Calculated properties

a-InGaZnO4 (low density, 5.24 g/cc), Ga atom (bonded to 4 O; 2.47 Å from the defect) at interstitial H (charge -1; as a hydroxyl; nearest metals Ga at 2.5 Å, In at 2.6 Å, Zn at 2.8 Å, In at 3.0 Å and In at 3.1 Å); HSE06 on r²SCAN geometries (remark: such values missed their lab check; a learned potential made the glass; metals trap two of the electrons, and in HSE06 such forms are almost never as stable as charge +1); ⁷¹Ga quadrupole coupling C_Q (eQV_zz/h): 9.5 MHz